Computed values

Ca1 Pb3 (space group Pm-3m, no. 221) by PBEsol (remark: doubtful) → electronic DOS in a window of about ±0.2 eV centered on the Fermi energy 0.496 states/eV per atom, mean Fermi speed 4.919 10⁵ m/s
1T-SiTe2 (space group P-3m1), +2.4% uniaxial strain along [1-100], other dimensions held by HSE06+D3(BJ) (remark: doubtful: the k-mesh, or the interpolation on it, may be too coarse) → electronic DOS in a window of about ±0.2 eV centered on the Fermi energy 0.316 states/eV per atom
Pd2 Se3 (space group R-3, no. 148), at the lattice parameters of Pd2Te3 by LDA → electronic DOS in a window of about ±0.2 eV centered on the Fermi energy 0.532 states/eV per atom
NbWMoS6 (space group P3m1) by GFN1-xTB (tight binding) (remark: doubtful: it relaxed to a cell whose proportions differ from the given one's by over 8%) → electronic DOS in a window of about ±0.2 eV centered on the Fermi energy 0.496 states/eV per atom
CuPt3Au3In3 (space group P3m1) by v2-sregTM → electronic DOS in a window of about ±0.2 eV centered on the Fermi energy 0.351 states/eV per atom
Au1 Ni1 Sr2 (space group P63/mmc, no. 194) by PBEsol → electronic DOS in a window of about ±0.2 eV centered on the Fermi energy 0.745 states/eV per atom, arithmetic mean of the Voigt and Reuss shear moduli 10.44 GPa, VRH-averaged elastic modulus E 27.86 GPa, c11 65.81 GPa, c12 37.14 GPa, c13 11.75 GPa
P1 Sb3 Ti1 (space group Pm, no. 6) by r2SCAN → electronic DOS in a window of about ±0.2 eV centered on the Fermi energy 0.576 states/eV per atom
Cd2 La1 Rh1 (space group Cmcm, no. 63) by optB86b-vdW → electronic DOS in a window of about ±0.2 eV centered on the Fermi energy 0.544 states/eV per atom
Mg1 O6 Pb1 V1 Zn1 (space group R3, no. 146) by HLE17 → electronic DOS in a window of about ±0.2 eV centered on the Fermi energy 0.376 states/eV per atom
ordered Hf0.5Ti2.5Sn2 (space group P4/m, no. 83), biaxial ε∥ = +0.75%, (001) plane by revTPSS → electronic DOS in a window of about ±0.2 eV centered on the Fermi energy 0.910 states/eV per atom
Ba1 Ga2 Ir1 (space group R-3m, no. 166) by LDA → electronic DOS in a window of about ±0.2 eV centered on the Fermi energy 0.690 states/eV per atom, mean Fermi speed 5.276 10⁵ m/s
As2 Sc3 Se1 (space group P-3m1, no. 164) by SCAN → electronic DOS in a window of about ±0.2 eV centered on the Fermi energy 0.281 states/eV per atom